Relaxed structures from a DFT study of N on O's site near the interface of Al2O3 on Al0.25Ga0.75N(0001)

They can include metastable forms and reference structures, such as a clean host or a free molecule. Learned potentials proposed many of the starting structures, and made any amorphous part.

A periodic cell (Al71Ga56H4N76O78, net moment 1 μB), relaxed in HSE06:
285
Lattice="11.4785 0 0 -0.4415 11.47 0 -0.3357 -0.4538 23.5157" pbc="T T T"
N 3.487 0.887 0.019
N 5.572 3.18 0.047
N 2.525 4 0.124
N 10.946 4.795 0.119
N 7.838 5.496 0.073
N 0.798 10.092 0.067
N 0.352 1.683 0.206
N 8.719 2.399 0.159
N 4.706 6.292 0.21
N 6.916 8.595 0.19
N 6.53 0.164 0.324
N 1.73 7.082 0.285
N 10.035 7.845 0.329
N 3.942 9.33 0.258
N 9.11 10.922 0.331
Al 5.169 1.459 0.731
Ga 2.178 2.179 0.727
Ga 7.343 3.719 0.691
Ga 10.471 3.006 0.755
Ga 4.316 4.465 0.77
Ga 1.217 5.255 0.807
Ga 9.566 6.001 0.811
Ga 6.534 6.765 0.784
Ga 2.561 10.625 0.762
Ga 10.951 11.34 0.811
Al 8.278 0.718 0.885
Al 3.481 7.574 0.851
Ga 0.35 8.353 0.855
Ga 8.661 9.094 0.901
Al 5.66 9.836 0.866
N 5.162 1.391 2.675
N 2.145 2.167 2.702
N 10.507 2.968 2.708
N 7.389 3.724 2.691
N 4.306 4.489 2.73
N 6.514 6.797 2.739
N 3.389 7.559 2.738
N 2.543 10.667 2.723
N 8.233 0.68 2.763
N 1.231 5.301 2.76
N 9.603 6.012 2.766
N 0.384 8.306 2.796
N 8.715 9.088 2.818
N 5.652 9.888 2.751
N 10.94 11.369 2.754
Al 6.493 0.18 3.34
Al 3.434 0.929 3.338
Ga 5.63 3.191 3.319
Ga 2.54 3.973 3.344
Ga 3.859 9.365 3.349
Ga 0.356 1.695 3.356
Ga 8.727 2.473 3.353
Ga 10.941 4.744 3.381
Ga 7.822 5.5 3.359
Ga 4.744 6.281 3.353
Al 1.672 7.042 3.375
Ga 10.059 7.804 3.383
Ga 6.944 8.576 3.407
Ga 0.8 10.114 3.399
Ga 9.155 10.886 3.395
N 6.513 0.173 5.242
N 3.396 0.893 5.256
N 0.304 1.717 5.314
N 8.775 2.47 5.313
N 5.636 3.207 5.277
N 2.534 3.971 5.296
N 10.919 4.701 5.34
N 7.802 5.538 5.313
N 4.785 6.309 5.311
N 1.655 7.031 5.274
N 10.026 7.834 5.334
N 3.831 9.384 5.3
N 0.817 10.123 5.345
N 9.164 10.833 5.348
N 6.98 8.557 5.359
Ga 8.278 0.675 5.924
Ga 5.167 1.423 5.9
Ga 2.088 2.187 5.945
Al 10.496 2.953 5.946
Ga 7.406 3.725 5.913
Ga 4.31 4.499 5.885
Ga 1.214 5.248 5.948
Ga 9.598 6.021 5.918
Al 6.522 6.801 5.91
Ga 3.419 7.578 5.911
Ga 0.338 8.323 5.936
Al 8.725 9.08 5.934
Ga 5.624 9.863 5.915
Al 2.543 10.627 5.925
Ga 11.381 -0.086 5.963
N 4.261 4.484 7.825
N 6.524 6.799 7.8
N 8.742 9.091 7.832
N 2.559 10.602 7.826
N -0.066 -0.056 7.921
N 8.278 0.698 7.883
N 5.153 1.438 7.851
N 2.05 2.221 7.922
N 10.492 2.899 7.858
N 7.43 3.688 7.864
N 1.244 5.22 7.924
N 9.614 6.006 7.858
N 3.421 7.619 7.862
N 0.338 8.311 7.885
N 5.579 9.868 7.864
Ga 5.619 3.228 8.436
Ga 4.741 6.289 8.4
Ga 6.951 8.61 8.444
Ga 6.494 0.185 8.501
Ga 3.389 0.916 8.509
Al 0.323 1.684 8.542
Al 8.743 2.44 8.458
Al 2.563 3.963 8.477
Ga 10.901 4.713 8.505
Ga 7.839 5.509 8.453
Ga 1.669 7.048 8.502
Ga 10.049 7.786 8.506
Al 3.848 9.372 8.468
Ga 0.801 10.089 8.536
Ga 9.187 10.88 8.501
N 8.774 2.459 10.343
N 4.74 6.263 10.314
N 5.595 3.265 10.374
N 2.641 3.973 10.39
N 7.814 5.512 10.393
N 6.929 8.7 10.39
N 3.844 9.408 10.363
N 9.209 10.878 10.447
N 6.454 0.202 10.461
N 3.361 0.887 10.479
N 0.298 1.678 10.496
N 10.868 4.695 10.476
N 1.681 7.024 10.472
N 10.051 7.753 10.454
N 0.84 10.039 10.502
Ga 7.401 3.702 10.909
Ga 1.226 5.197 10.889
Ga 6.486 6.818 10.926
Ga 5.118 1.507 11.024
Al 10.453 2.93 11.043
Al 4.37 4.554 10.982
Ga 3.484 7.591 10.967
Ga 8.744 9.102 11.005
Al 5.575 9.909 10.998
Ga 8.275 0.679 11.058
Ga 2.078 2.224 11.066
Ga 0.332 8.249 11.143
Al 2.544 10.596 11.109
Ga -0.066 -0.186 11.181
Ga 9.525 6.005 11.174
H 8.306 0.708 12.598
O 7.337 3.374 12.748
O 1.16 4.998 12.722
N 6.589 7.407 12.672
O 5.284 9.957 12.735
O 4.742 2.02 12.848
O 4.734 4.769 12.75
O 3.802 7.5 12.78
O 9.104 8.986 12.826
O 10.407 2.985 12.871
O 2.565 10.799 12.901
O 1.879 2.433 12.994
O 9.024 6.118 13.016
O -0.243 10.749 12.994
O 0.244 7.883 13.051
Al 5.696 3.385 13.627
Al 8.209 7.681 13.583
Al 0.514 3.571 13.669
Al 5.268 8.349 13.697
Al 8.758 2.861 13.752
Al 3.987 6.059 13.784
Al 0.847 6.381 13.786
Al 10.599 9.217 13.949
Al 4.128 10.793 13.857
Al 3.33 2.167 13.982
Al 1.142 11.159 14.181
O 8.709 1.291 14.625
O -0.354 5.369 14.607
O 2.416 6.164 14.664
O 5.572 0.413 14.836
O 4.162 3.524 14.849
Al 9.342 5.713 14.798
O 6.978 8.608 14.778
O 5.129 6.809 14.869
O 4.214 9.342 14.877
O 3.143 0.667 14.971
O 9.598 7.609 14.996
O 0.464 0.804 15.081
O 6.708 2.922 15.084
O 9.031 3.967 15.053
O 0.75 9.654 15.122
O 9.496 10.206 15.128
Al 10.185 0.458 15.264
Al 7.07 1.098 15.448
O 0.845 3.357 15.404
O 7.525 5.867 15.535
Al 8.025 9.565 15.861
Al 6.524 7.27 15.992
Al 7.509 4.152 16.185
Al -0.115 4.747 16.334
Al 4.547 0.762 16.368
Al 2.356 6.348 16.432
O 7.301 11.038 16.428
Al 0.558 1.94 16.567
Al 4.36 3.859 16.591
Al 4.025 9.042 16.566
O 2.513 8.103 16.734
O 10.32 1.295 16.785
O 9.75 5.698 16.822
Al 0.989 9.114 16.773
O 0.745 6.14 16.891
Al 9.646 7.477 16.918
O 7.997 8.188 16.994
O 6.172 1.354 17.05
O 3.823 2.263 17.135
O 5.936 4.417 17.233
O 5.306 7.946 17.211
O 3.277 5.114 17.292
O 10.81 8.78 17.306
O 3.966 10.671 17.31
O -0.198 3.42 17.56
O 8.499 3.711 17.67
Al 7.178 0.303 17.947
O 1.52 1.335 18.006
Al 9.621 2.395 17.961
O 1.567 9.81 18.36
Al 9.082 5.251 18.564
O 8.499 1.12 18.667
Al 3.263 2.237 18.814
O 9.728 7.116 18.867
Al 5.067 7.587 18.937
Al 10.284 9.218 18.98
Al 1.527 -0.081 19.105
Al 5.889 4.549 19.054
O 5.91 10.715 19.096
O 2.108 3.597 19.22
Al 2.93 5.224 19.25
O 8.688 10.026 19.226
Al 4.091 10.576 19.223
O -0.629 10.931 19.186
Al 0.281 3.373 19.343
O 4.65 5.925 19.303
O 3.744 8.738 19.258
O 1.689 6.568 19.365
O 3.4 0.529 19.477
O 10.566 2.069 19.488
O 4.784 3.199 19.533
O 10.642 4.847 19.504
Al 1.945 8.372 19.526
Al 9.853 0.401 19.576
O 7.527 5.121 19.579
Al -0.182 6.577 19.696
Al 7.112 9.607 19.729
O 6.487 8.021 19.809
O 0.119 8.433 19.958
O 1.584 -0.346 21.022
O 6.707 2.006 21.228
O 0.545 3.537 21.224
O 3.044 5.04 21.178
O 3.981 10.53 21.194
O 9.288 0.53 21.299
O 2.047 8.591 21.346
O 3.401 2.204 21.433
Al 5.218 2.858 21.422
O 5.786 4.681 21.428
O 8.928 3.767 21.482
Al 7.582 5.045 21.518
O 10.809 6.29 21.46
O 7.232 9.673 21.5
Al 3.18 0.376 21.552
O 8.009 6.843 21.61
O 4.816 7.559 21.603
O 10.019 9.197 21.627
Al 0.472 9.519 21.632
Al 10.585 4.468 21.716
Al 8.323 2.04 21.779
Al 2.237 3.558 21.755
Al 6.617 7.993 21.759
Al 4.463 5.814 21.859
Al 3.666 8.923 21.908
Al 9.62 7.46 22.018
Al 8.743 10.395 22.028
H 0.009 1.206 22.703
H 6.223 -0.311 22.815
H 1.364 6.652 22.782

A periodic cell (Al71Ga56H4N76O78, charge -1), relaxed in HSE06:
285
Lattice="11.4785 0 0 -0.4415 11.47 0 -0.3357 -0.4538 23.5157" pbc="T T T"
N 3.488 0.889 0.017
N 5.574 3.181 0.045
N 2.528 4.001 0.117
N 10.947 4.796 0.113
N 7.84 5.496 0.072
N 0.799 10.094 0.065
N 0.354 1.685 0.202
N 8.721 2.401 0.155
N 4.708 6.292 0.205
N 6.919 8.597 0.19
N 6.531 0.166 0.32
N 1.732 7.084 0.281
N 10.038 7.847 0.329
N 3.946 9.332 0.254
N 9.112 10.925 0.327
Al 5.169 1.461 0.728
Ga 2.18 2.182 0.722
Ga 7.344 3.72 0.687
Ga 10.473 3.009 0.751
Ga 4.316 4.466 0.766
Ga 1.218 5.255 0.801
Ga 9.569 6.001 0.806
Ga 6.535 6.766 0.779
Al 3.484 7.576 0.844
Ga 2.564 10.626 0.757
Ga 10.953 11.342 0.807
Al 8.279 0.72 0.88
Ga 0.353 8.355 0.852
Ga 8.664 9.097 0.897
Al 5.661 9.838 0.862
N 5.161 1.394 2.671
N 2.144 2.17 2.698
N 10.507 2.97 2.704
N 7.389 3.726 2.686
N 4.306 4.49 2.724
N 6.514 6.799 2.733
N 3.389 7.561 2.73
N 5.651 9.892 2.746
N 2.542 10.67 2.718
N 10.94 11.372 2.749
N 8.233 0.683 2.757
N 1.231 5.302 2.754
N 9.604 6.013 2.76
N 0.385 8.308 2.791
N 8.717 9.091 2.812
Al 6.493 0.184 3.336
Al 3.433 0.931 3.335
Ga 5.629 3.194 3.318
Ga 2.54 3.976 3.343
Ga 4.743 6.283 3.349
Ga 3.858 9.367 3.344
Ga 0.356 1.698 3.354
Ga 8.726 2.476 3.352
Ga 10.941 4.747 3.38
Ga 7.822 5.502 3.355
Al 1.673 7.045 3.372
Ga 10.06 7.806 3.379
Ga 6.944 8.579 3.402
Ga 0.8 10.117 3.397
Ga 9.154 10.89 3.391
N 6.512 0.179 5.234
N 3.393 0.896 5.251
N 0.302 1.72 5.31
N 8.773 2.475 5.309
N 5.634 3.212 5.273
N 2.533 3.974 5.292
N 10.916 4.704 5.336
N 7.801 5.542 5.305
N 4.783 6.312 5.301
N 1.653 7.033 5.268
N 10.025 7.836 5.326
N 6.978 8.56 5.347
N 3.826 9.386 5.29
N 0.814 10.126 5.34
N 9.163 10.838 5.34
Ga 8.276 0.678 5.925
Ga 5.166 1.428 5.9
Ga 2.086 2.19 5.946
Al 10.493 2.956 5.947
Ga 7.404 3.732 5.917
Ga 4.309 4.504 5.889
Ga 1.212 5.252 5.949
Ga 9.593 6.025 5.92
Al 6.518 6.804 5.906
Ga 3.418 7.58 5.912
Ga 0.336 8.325 5.936
Al 8.725 9.084 5.927
Ga 5.62 9.867 5.907
Al 2.541 10.63 5.923
Ga 11.377 -0.083 5.966
N 5.149 1.444 7.847
N 4.258 4.49 7.823
N 6.518 6.804 7.785
N 8.746 9.097 7.814
N 5.569 9.876 7.843
N 2.554 10.605 7.821
N -0.07 -0.053 7.92
N 8.276 0.702 7.879
N 2.045 2.224 7.919
N 10.487 2.901 7.854
N 7.426 3.696 7.864
N 1.24 5.223 7.919
N 9.607 6.012 7.854
N 3.419 7.621 7.856
N 0.336 8.314 7.88
Ga 5.615 3.235 8.442
Ga 4.745 6.297 8.418
Ga 6.948 8.617 8.434
Ga 6.49 0.185 8.498
Ga 3.386 0.918 8.51
Al 0.317 1.686 8.548
Al 8.736 2.446 8.462
Al 2.561 3.967 8.478
Ga 10.893 4.717 8.503
Ga 7.826 5.526 8.469
Ga 1.669 7.052 8.506
Ga 10.043 7.793 8.508
Al 3.847 9.374 8.466
Ga 0.797 10.091 8.539
Ga 9.181 10.877 8.508
N 8.765 2.465 10.344
N 4.733 6.266 10.32
N 6.925 8.717 10.34
N 6.451 0.206 10.448
N 5.588 3.269 10.377
N 2.634 3.971 10.384
N 7.801 5.53 10.397
N 10.045 7.762 10.449
N 3.841 9.409 10.357
N 3.357 0.888 10.476
N 0.29 1.676 10.499
N 10.862 4.694 10.465
N 1.675 7.026 10.469
N 0.837 10.041 10.501
N 9.202 10.875 10.451
Ga 7.394 3.724 10.915
Ga 1.219 5.198 10.88
Ga 5.118 1.506 11.023
Al 10.445 2.933 11.045
Al 4.363 4.562 10.991
Ga 6.473 6.856 11.024
Ga 3.485 7.592 10.98
Ga 8.711 9.094 11.015
Al 5.585 9.901 10.992
Ga 8.267 0.681 11.057
Ga 2.073 2.225 11.068
Ga 0.324 8.249 11.146
Al 2.544 10.594 11.108
Ga -0.076 -0.197 11.192
Ga 9.516 6.012 11.169
H 8.292 0.705 12.597
O 7.327 3.367 12.747
O 1.13 4.985 12.705
O 5.271 10.006 12.718
O 4.743 1.998 12.846
O 4.685 4.738 12.764
N 6.497 7.297 12.761
O 3.76 7.532 12.797
O 9.065 8.952 12.835
O 10.399 2.984 12.872
O 2.546 10.8 12.898
O 1.877 2.429 12.994
O 9.056 6.121 13.007
O 0.238 7.87 13.043
O -0.267 10.716 13
Al 8.079 7.638 13.507
Al 5.685 3.379 13.63
Al 0.508 3.57 13.669
Al 5.307 8.365 13.654
Al 8.748 2.874 13.761
Al 4.034 6.093 13.779
Al 0.857 6.372 13.774
Al 4.121 10.807 13.854
Al 3.329 2.146 13.979
Al 10.546 9.155 13.959
Al 1.126 11.119 14.177
O 8.717 1.298 14.627
O -0.341 5.365 14.613
O 2.421 6.133 14.631
O 5.579 0.42 14.841
Al 9.357 5.74 14.778
O 6.945 8.61 14.81
O 4.178 3.47 14.863
O 4.23 9.351 14.856
O 3.151 0.646 14.971
O 5.009 6.783 15.04
O 9.637 7.613 15.006
O 0.469 0.786 15.081
O 6.728 2.928 15.083
O 9.036 3.991 15.051
O 0.759 9.629 15.132
O 9.489 10.2 15.133
Al 10.187 0.448 15.26
Al 7.076 1.103 15.45
O 0.845 3.345 15.402
O 7.54 5.883 15.574
Al 8.014 9.558 15.859
Al 6.491 7.26 15.99
Al 7.522 4.165 16.185
Al -0.092 4.758 16.337
Al 4.551 0.756 16.364
Al 2.413 6.34 16.39
O 7.308 11.045 16.429
Al 4.056 9.032 16.537
Al 0.563 1.932 16.56
Al 4.374 3.846 16.59
O 2.549 8.093 16.736
O 10.325 1.296 16.782
O 9.785 5.71 16.849
Al 1.015 9.087 16.774
O 0.804 6.13 16.881
Al 9.658 7.489 16.896
O 8.026 8.21 17.014
O 6.175 1.357 17.055
O 3.827 2.253 17.146
O 5.947 4.402 17.24
O 3.291 5.096 17.301
O 5.345 7.998 17.254
O 10.84 8.761 17.323
O 3.975 10.661 17.307
O -0.187 3.422 17.564
O 8.513 3.718 17.672
Al 7.181 0.303 17.945
O 1.521 1.33 18.009
Al 9.629 2.396 17.957
O 1.585 9.8 18.367
Al 9.095 5.262 18.562
O 8.505 1.12 18.666
Al 3.265 2.231 18.816
O 9.737 7.129 18.901
Al 5.895 4.55 19.05
Al 5.074 7.595 18.951
Al 10.283 9.198 18.982
Al 1.53 -0.091 19.099
O 5.915 10.717 19.099
O 2.113 3.592 19.231
Al 2.933 5.224 19.232
O 8.696 10.029 19.247
Al 4.093 10.57 19.21
O -0.624 10.919 19.182
Al 0.287 3.368 19.341
O 4.657 5.929 19.307
O 3.75 8.735 19.298
O 1.69 6.567 19.378
O 3.404 0.524 19.48
O 10.573 2.064 19.487
O 4.791 3.199 19.539
O 10.649 4.846 19.521
Al 1.953 8.369 19.536
Al 9.86 0.394 19.57
O 7.533 5.123 19.581
Al -0.174 6.581 19.709
Al 7.114 9.606 19.727
O 6.496 8.018 19.827
O 0.129 8.439 19.975
O 1.587 -0.347 21.022
O 6.711 2.004 21.23
O 0.547 3.528 21.226
O 3.048 5.039 21.175
O 3.99 10.537 21.202
O 9.296 0.534 21.298
O 3.406 2.202 21.432
Al 5.222 2.859 21.415
O 5.791 4.681 21.43
O 2.051 8.589 21.358
Al 3.184 0.374 21.546
O 8.93 3.767 21.481
Al 7.587 5.046 21.514
O 10.82 6.292 21.472
O 7.23 9.679 21.503
O 8.014 6.842 21.616
O 4.823 7.557 21.611
O 10.019 9.196 21.633
Al 0.475 9.517 21.628
Al 2.242 3.557 21.745
Al 10.589 4.467 21.705
Al 8.328 2.039 21.774
Al 6.622 7.995 21.759
Al 4.467 5.813 21.852
Al 3.673 8.925 21.9
Al 9.625 7.46 22.016
Al 8.744 10.396 22.021
H 0.01 1.21 22.699
H 6.222 -0.309 22.811
H 1.364 6.655 22.778

A periodic cell (Al71Ga56H4N76O78, charge +4, net moment 1 μB), relaxed in HSE06:
285
Lattice="11.4785 0 0 -0.4415 11.47 0 -0.3357 -0.4538 23.5157" pbc="T T T"
N 3.493 0.895 0.029
N 2.524 4.003 0.131
N 10.932 4.787 0.111
N 7.823 5.49 0.086
N 0.794 10.092 0.061
N 0.357 1.677 0.214
N 8.714 2.392 0.186
N 4.698 6.292 0.216
N 6.908 8.58 0.205
N 1.72 7.077 0.284
N 10.024 7.848 0.334
N 3.935 9.332 0.259
N 6.525 0.137 0.362
N 9.105 10.92 0.351
N 5.597 3.157 0.49
Ga 2.175 2.178 0.744
Al 5.146 1.35 0.835
Ga 10.481 2.995 0.761
Ga 7.436 3.738 0.783
Ga 4.253 4.519 0.837
Ga 1.194 5.255 0.81
Ga 9.565 6.005 0.809
Ga 6.529 6.76 0.805
Ga 2.545 10.618 0.764
Ga 10.95 11.333 0.819
Al 8.274 0.706 0.914
Al 3.464 7.579 0.853
Ga 0.341 8.351 0.851
Ga 8.652 9.089 0.918
Al 5.655 9.807 0.889
N 5.153 1.348 2.746
N 2.145 2.15 2.717
N 10.505 2.95 2.718
N 3.382 7.542 2.744
N 2.535 10.648 2.729
N 8.228 0.66 2.792
N 7.401 3.706 2.755
N 4.293 4.475 2.779
N 1.221 5.281 2.766
N 9.598 5.994 2.769
N 6.507 6.776 2.775
N 0.378 8.287 2.798
N 8.705 9.065 2.849
N 5.647 9.857 2.785
N 10.938 11.349 2.764
Ga 5.626 3.167 3.346
Al 6.498 0.147 3.369
Al 3.413 0.9 3.369
Ga 0.353 1.676 3.358
Ga 8.74 2.444 3.383
Ga 2.517 3.953 3.365
Ga 10.933 4.726 3.387
Ga 7.831 5.487 3.38
Ga 4.729 6.273 3.372
Al 1.663 7.022 3.377
Ga 10.062 7.779 3.383
Ga 6.94 8.552 3.43
Ga 3.842 9.345 3.353
Ga 0.794 10.09 3.402
Ga 9.158 10.868 3.397
N 6.511 0.14 5.27
N 3.385 0.857 5.282
N 0.301 1.69 5.319
N 8.777 2.433 5.343
N 5.631 3.175 5.308
N 2.52 3.941 5.317
N 7.806 5.497 5.335
N 4.767 6.275 5.333
N 1.651 7.001 5.284
N 10.029 7.791 5.348
N 3.817 9.352 5.317
N 10.909 4.676 5.356
N 6.974 8.52 5.447
N 0.812 10.088 5.354
N 9.168 10.806 5.36
Ga 8.278 0.639 5.926
Ga 5.155 1.388 5.905
Ga 2.079 2.154 5.946
Ga 7.409 3.684 5.923
Ga 4.293 4.459 5.889
Ga 9.592 5.985 5.939
Al 6.505 6.718 5.883
Ga 3.405 7.547 5.92
Ga 0.34 8.291 5.937
Al 8.765 9.056 5.903
Ga 5.583 9.856 5.893
Al 2.528 10.595 5.94
Ga 11.389 -0.11 5.953
Al 10.5 2.925 5.95
Ga 1.202 5.222 5.952
N 4.251 4.436 7.842
N 6.507 6.717 7.81
N 2.559 10.556 7.849
N -0.062 -0.092 7.916
N 8.269 0.647 7.89
N 5.151 1.375 7.865
N 2.051 2.177 7.927
N 10.497 2.866 7.867
N 7.432 3.642 7.891
N 1.23 5.189 7.941
N 9.583 5.963 7.901
N 3.419 7.581 7.884
N 0.329 8.27 7.897
N 8.75 9.051 7.856
N 5.575 9.819 7.915
Ga 6.946 8.536 8.015
Al 8.758 2.384 8.441
Ga 5.615 3.169 8.401
Ga 4.717 6.241 8.392
Ga 6.5 0.15 8.518
Ga 3.38 0.875 8.51
Al 0.328 1.649 8.528
Al 2.54 3.918 8.459
Ga 10.894 4.675 8.511
Ga 7.818 5.452 8.493
Ga 1.662 7.011 8.507
Ga 10.058 7.731 8.513
Al 3.831 9.325 8.493
Ga 0.791 10.05 8.532
Ga 9.197 10.865 8.476
N 8.812 2.354 10.33
N 5.601 3.195 10.349
N 4.667 6.171 10.305
N 2.599 3.913 10.387
N 3.827 9.363 10.403
N 9.247 10.884 10.415
N 6.452 0.158 10.498
N 3.355 0.844 10.497
N 0.309 1.655 10.482
N 10.85 4.672 10.5
N 7.768 5.39 10.472
N 1.689 6.991 10.489
N 10.051 7.699 10.471
N 0.821 10 10.504
Ga 7.434 3.528 10.863
Al 4.309 4.424 10.885
Ga 1.212 5.172 10.901
Ga 5.093 1.476 11.028
Al 10.471 2.891 11.033
Ga 3.477 7.541 10.987
Ga 8.296 0.614 11.086
Ga 2.064 2.179 11.074
Ga 9.003 9.17 11.069
Al 5.421 9.99 11.131
Al 2.501 10.566 11.127
Ga -0.026 -0.163 11.174
Ga 9.496 5.958 11.188
Ga 0.36 8.211 11.164
N 7.001 8.753 11.166
Ga 6.244 6.144 11.306
N 6.981 7.805 11.998
H 8.338 0.562 12.622
O 5.127 4.911 12.596
O 7.418 3.267 12.714
O 1.245 5.019 12.736
O 4.714 2.158 12.836
O 4.045 7.391 12.76
O 5.173 9.95 12.849
O 10.443 2.967 12.855
O 9.273 9.04 12.859
O 2.528 10.789 12.906
O 1.867 2.456 12.986
O 8.892 6.132 13.011
O -0.219 10.823 12.987
O 0.3 7.901 13.068
Al 5.816 3.407 13.56
Al 8.372 7.753 13.585
Al 8.84 2.831 13.73
Al 0.512 3.617 13.668
Al 0.87 6.391 13.812
Al 4.06 5.912 13.86
Al 5.084 8.422 13.881
Al 4.016 10.874 13.944
Al 3.317 2.31 13.98
Al 10.715 9.288 13.984
Al 1.58 -0.218 14.163
O -0.383 5.323 14.517
O 8.706 1.293 14.621
O 2.465 6.26 14.64
O 6.983 8.537 14.577
O 4.119 3.904 14.67
O 5.575 0.462 14.817
Al 9.317 5.702 14.809
O 3.174 0.74 14.895
O 5.171 6.836 14.855
O 9.01 3.948 15.026
O 9.636 7.606 14.973
O 4.113 9.415 14.992
O 0.456 0.858 15.078
O 6.628 2.951 15.084
O 0.752 9.729 15.115
O 9.502 10.223 15.121
Al 10.187 0.473 15.278
Al 7.077 1.121 15.437
O 0.899 3.403 15.394
O 7.53 5.865 15.471
Al 8.005 9.573 15.777
Al 6.551 7.253 15.991
Al 7.505 4.165 16.15
Al -0.115 4.78 16.301
Al 4.601 0.827 16.358
Al 2.334 6.44 16.41
O 7.257 11.016 16.38
Al 0.541 1.993 16.545
Al 4.347 4.013 16.493
O 0.689 6.251 16.727
Al 3.986 9.113 16.709
O 10.314 1.336 16.78
O 9.737 5.701 16.769
O 2.477 8.169 16.772
Al 0.96 9.182 16.777
O 3.823 2.376 16.935
Al 9.666 7.492 16.905
O 7.972 8.181 16.877
O 6.206 1.389 17.048
O 5.924 4.559 17.121
O 5.316 7.984 17.186
O 3.241 5.191 17.251
O 10.778 8.842 17.293
O 3.958 10.784 17.337
O -0.196 3.465 17.535
O 8.469 3.738 17.649
Al 7.195 0.295 17.926
O 1.561 1.366 17.945
Al 9.604 2.429 17.955
O 1.546 9.88 18.356
Al 9.066 5.278 18.546
Al 3.142 2.255 18.591
O 8.49 1.15 18.653
O 9.706 7.116 18.809
Al 5.887 4.669 18.914
Al 5.073 7.642 18.928
Al 10.28 9.295 18.97
Al 1.523 -0.028 19.126
O 5.912 10.758 19.104
O 2.102 3.63 19.155
Al 2.909 5.271 19.221
O 3.739 8.804 19.171
O 8.672 10.063 19.207
Al 4.092 10.659 19.247
O -0.635 10.998 19.202
O 4.793 3.264 19.302
Al 0.268 3.427 19.337
O 4.637 5.976 19.255
O 1.654 6.601 19.304
O 3.404 0.644 19.469
O 10.567 2.11 19.47
O 10.619 4.873 19.489
Al 1.929 8.412 19.49
Al 9.835 0.452 19.591
O 7.493 5.151 19.551
Al -0.215 6.615 19.695
O 6.487 8.058 19.805
Al 7.106 9.649 19.757
O 0.096 8.466 19.932
O 1.606 -0.293 21.025
Al 5.181 2.915 21.001
O 3.037 5.068 21.137
O 0.563 3.579 21.205
O 3.971 10.561 21.174
O 9.233 0.558 21.303
O 2.047 8.625 21.305
O 6.597 2.031 21.364
O 5.736 4.643 21.422
O 10.78 6.306 21.449
O 3.528 2.291 21.49
O 8.889 3.766 21.471
Al 7.549 5.043 21.515
O 7.223 9.687 21.523
Al 3.208 0.431 21.567
O 7.984 6.838 21.613
O 4.801 7.57 21.588
O 10.008 9.219 21.625
Al 0.471 9.55 21.625
Al 10.567 4.474 21.708
Al 8.268 2.054 21.815
Al 2.253 3.595 21.767
Al 6.606 8.003 21.766
Al 4.446 5.824 21.863
Al 3.655 8.946 21.908
Al 9.597 7.476 22.022
Al 8.734 10.414 22.046
H 0.02 1.201 22.71
H 1.348 6.646 22.781
H 6.203 -0.326 22.853
